formula, symmetry, method, calculated band gap [eV]
Pt3AuB4, C222, r2SCAN meta-GGA, 0.00